Calculated properties

Calculations on MnSb3(PO4)6 (P1, triclinic) with r2SCAN+U yield an electron mass parallel to the c-axis of 10 m₀ and an effective electron mass in the a direction of 39 m₀.
Calculations on K2Cu3(SeO3)4 (P-1, triclinic) with r2SCAN meta-GGA yield an effective electron mass at 2° to the [110] direction of 21 m₀.
With r2SCAN+rVV10, we obtain for Sr3GdSb3 (Cc) an electron mass parallel to the b-axis of 1.0 m₀, a CB effective mass m_e* at 17° from the a* direction of 1.2 m₀ and an electron effective mass in a direction tilted 17 degrees from the c axis of 2.5 m₀.
Calculations on the rubidium thallium cadmium bromide RbTlCdBr4 (P21/m, monoclinic) with r2SCAN+rVV10 yield an electron effective mass in a direction tilted 5 degrees from the c axis of 0.82 m₀, an electron mass parallel to the b-axis of 0.86 m₀ and a CB effective mass m_e* at 5° from the a* direction of 3.5 m₀.
Calculations on the lithium terbium dysprosium selenide Li3TbDy2Se6 (C2/m, monoclinic) with r2SCAN meta-GGA yield an electron mass parallel to the b-axis of 0.41 m₀, an effective electron mass in the a direction of 0.41 m₀ and an effective electron mass along c* of 0.54 m₀.
With r2SCAN+U, we obtain for Ca2MnV2O8·2H2O (P-1) an effective electron mass at 13° to the [1−10] direction of 3.4 m₀, an effective electron mass at 17° to the [110] direction of 5.3 m₀ and an electron m* at 12° relative to the a–b plane normal of 11 m₀.
With r2SCAN meta-GGA, we obtain for AgSb3S5 (C2/m) an electron mass parallel to the b-axis of 0.17 m₀, a conduction-band effective mass along the bc-plane normal of 0.31 m₀ and an electron mass parallel to the c-axis of 1.8 m₀.
Calculations on the sodium iridium fluoride Na3IrF6 (P21/c, monoclinic) with r2SCAN meta-GGA yield an electron mass parallel to the b-axis of 5.8 m₀, an electron effective mass in a direction tilted 8 degrees from the c axis of 7.4 m₀ and a CB effective mass m_e* at 8° from the a* direction of 11 m₀.
Calculations on Al2(PO4)(OH)3 (C2/m, monoclinic) with r2SCAN meta-GGA yield an effective electron mass at 12° to the [10−1] direction of 0.51 m₀ and a conduction-band effective mass normal to that direction of 0.49 m₀.
With r2SCAN meta-GGA, we obtain for α-CuNb2O6 an electron mass parallel to the b-axis of 6.3 m₀, a CB effective mass m_e* at 23° from the a* direction of 14 m₀ and an electron effective mass in a direction tilted 23 degrees from the c axis of 18 m₀.
With r2SCAN+rVV10, we obtain for C14H16CuN6S2 (Cmc21, orthorhombic) an electron mass parallel to the c-axis of 22 m₀.
With r2SCAN+U, we obtain for MgFeTeO6 (P312, trigonal) an effective mass of electrons in the (001) plane of 4.9 m₀ and an electron mass parallel to the c-axis of 2.4 m₀.